Q: What does r2SCAN give for In3VO6 (R-3)?
A: The enthalpy of formation is -2.01 eV/atom.